compound; space group; case; theory; remark; result
C18H8N4O2; C2/m; P = 1 GPa; rVV10; -; lowest ω_opt(Γ) (< 0 if imaginary) 58.25 cm⁻¹
TaW4Cr4; I4/mmm; (001) in-plane biaxial strain of -1%; PBEsol; -; computed band gap 0.00 eV
HfV3Cd2C2; P3m1; -; PBEsol; doubtful: the average over energy may be far from the value at the Fermi level itself, and can even change the other way; DOS within ~0.2 eV of EF 0.669 states/eV per atom
CdAl2HfO6; P-6m2; -; PBEsol; -; "reflectivity R(λ = 589 nm) 9.933 %; refractive index at a wavelength of 589 nm 1.890; optical extinction coefficient at a wavelength of 589 nm 0.203; refractive index at a wavelength of 193 nm 2.028; optical extinction coefficient at a wavelength of 193 nm 0.842"
CoNi2Ga; P4/mmm; -3% biaxial strain in the (001) plane, other dimensions held; AM05; -; "DOS within ~0.2 eV of EF 1.062 states/eV per atom; average band velocity magnitude at EF 2.245 10⁵ m/s; spin polarization near the Fermi level -48.67 %; maximum local spin moment 1.047 μB; energy difference ΔE with respect to the unstrained lattice 30.68 meV/atom; average in-plane normal stress (+ tensile, − compressive) -15.66 GPa"
As2SeOBr2; Pm; -; PBEsol; -; computed minimum direct energy gap 1.352 eV
Hf3Pt4Ge4; Immm; -; rSCAN; -; DOS within ~0.4 eV of EF 0.284 states/eV per atom
Ag2CuSn; P4/mmm; -; r2SCAN+rVV10; -; cell volume per atom 17.0 Å³ per atom